{"formula": "interstitial O near the interface in model 2 of a-SiO₂ on a-InGaZnO₄", "case": "1.1 Å from interface 2 in the amorphous InGaZnO₄ layer, with 2 In and 1 Zn nearest neighbors at charge +2 versus 2 In and 1 Zn at charge -2", "xc": "HSE06", "remark": "one site in one model; the defect moves or rebonds away from this site; this method missed its lab check", "transition level above valence band of amorphous InGaZnO4 (+1/0) [eV]": 1.19, "transition level below conduction band of amorphous InGaZnO4 (+1/0) [eV]": 1.44, "transition level above valence band of amorphous SiO2 (+1/0) [eV]": 1.92, "transition level below conduction band of amorphous SiO2 (+1/0) [eV]": 5.55}